Simulation summary

Calculations on an In atom (with a share of the trapped electrons; neighbours O at 2.10, 2.25, 2.42 and 2.45 Å; nearest metal Ga at 2.66 Å; 3.48 Å from the defect) at interstitial H (charge -1; as a hydroxyl; nearest metals Ga at 2.4 Å, Zn at 2.5 Å, Zn at 2.9 Å, Zn at 2.9 Å and Ga at 3.1 Å) in melt-quenched amorphous InGaZnO4 (quench rate 3 K/ps) with r²SCAN (remark: a learned potential made the glass; metals trap two of the electrons, and in HSE06 such forms are almost never as stable as charge +1) yield a gain of s electrons in the atom's sphere (relative to the same atom without the defect) of 0.17.